1. gaseous NbF3⁺, doublet, cation of: niobium trifluoride: ωB97X-D3(BJ) Hirshfeld atomic charge of Nb 1.40 e, Hirshfeld atomic charge of each F -0.13 e, Hirshfeld spin population ρ_spin(Nb) 0.96, Hirshfeld spin density on each fluorine atom 0.01